- lithium nickel silicide (LiNi2Si) [Fm-3m], (110) slab, 7.7 Å slab: mBEEF electronic DOS in a window of about ±0.2 eV centered on the Fermi energy 0.426 states/eV per atom
- intermetallic CoPt2Ni2 [I4mm]: r2SCAN+rVV10 electronic DOS in a window of about ±0.4 eV centered on the Fermi energy 1.029 states/eV per atom, spin polarization P close to the Fermi level -65.74 %, max. atomic spin moment ms 2.151 Bohr magnetons
- Y4Ag4SeS3Te4 [Cm]: MACE-MPA-0 (machine-learned potential) bulk elastic modulus 54 GPa
- calcium tin sulfide (CaSn2S5) [Pmmn], neutral vacancy on the Ca sublattice (V_Ca), 32 atoms/cell: r2SCAN+D3(BJ) mean radial displacement of the defect's first coordination shell (positive outward) -0.366 Å, maximum host-atom displacement Δr_max 0.577 Å
- titanium nickel silicide (TiNi5Si) [P4/mmm], Fe-for-Ni substitution (Fe_Ni) (12-fold site), sublattice concentration 1/20: MS-B86bl electronic DOS in a window of about ±0.4 eV centered on the Fermi energy 0.445 states/eV per atom
- Cs2Sr4BiSbO10 [C2/m]: GW (G0W0 from r2SCAN) theoretical band gap Eg 3.53 eV
- In4Ga3P2As5 [R3m], neutral vacancy on the As sublattice (V_As) (site 4 of 5), relative to the pure elements, supercell of 42 atoms: HSE06 hybrid DFT (remark: doubtful: it includes the strain energy of another functional's geometry) ΔEf 2.71 eV
- Ta5W [Cmmm], (100) surface, 13.8 Å film: r2SCAN meta-GGA mean nearest-neighbour (NN) spacing 2.780 Å, distance between the top and bottom atomic planes of the slab 11.51 Å, minimum interatomic distance 2.719 Å
- manganese cobalt germanide (Mn2Co3Ge) [P-3m1]: HSE06 hybrid DFT (remark: doubtful: it includes the strain energy of another functional's geometry) enthalpy of formation -0.12 eV per atom
- intermetallic Mg2MnAu9 [P4/mmm], neutral Au-on-Mg antisite (Au_Mg), 24 atoms/cell: DFT (PBEsol) mean radial displacement of the defect's first coordination shell (positive outward) 0.013 Å, maximum host-atom displacement Δr_max 0.029 Å
- MgLuScB6 [P-6m2]: DFT (PBEsol) V/N 10.1 A^3/atom
- Ag7Cu3 [P4/mmm]: PET-MAD-S 1.6 (machine-learned potential) elastic stiffness coefficient c44 51.08 GPa, νH 0.346, isotropic aggregate VP 3.709 km/s, transverse wave speed cT in a polycrystalline solid 1.801 km/s, Debye temperature from elastic constants 241.1 K
- titanium germanide (Ti5Ge3) [P-31m], Sn-for-Ge substitution (Sn_Ge), sublattice concentration 1/18: vdW-DF3-opt1 (remark: doubtful: it includes the strain energy of another functional's geometry) energy of substitution 1.20 eV
- zirconium niobium nitride (ZrNbN) [P4/nmm], (101) slab, 9.1 Å slab: r2SCAN+rVV10 electronic DOS in a window of about ±0.2 eV centered on the Fermi energy 0.776 states/eV per atom
- intermetallic Sr2Sn2Bi [Cmmm], (110) slab, 4.4 Å slab: HSE06 hybrid DFT electron work function 3.36 eV
- intermetallic ZrNiGa [P-62m], (10-10) slab, 17.7 Å slab: DFT (PBEsol) γ_surf 2.35 J/m2